DFT results

When the recoil ejection of HfCl from the surface of HCl-modified monoclinic HfO2(-111) (3.1 HCl/nm², starting from the bare surface) (HfCl given 25.35 eV along the outward surface normal as one unit, bound by 5 Hf-O bonds, Hf 2.47 Å beneath the top atom, 1.31 nm² cell, T = 0 K, one MD run, leaving fragment counted as the kicked atoms and any ligands that stayed on them, without those that detached) is calculated with r2SCAN molecular dynamics, the normal kinetic energy of the departing fragment at 277.3 fs is 1.52 eV and the normal kinetic energy of the departing fragment at 317.8 fs is 1.74 eV.